Simulation summary

scandium monophosphide in #194, initial structure: wurtzite
functional: HSE12s
remark: doubtful: it includes the strain energy of another functional's geometry
energy relative to the NiAs-type phase: 125.8 meV/atom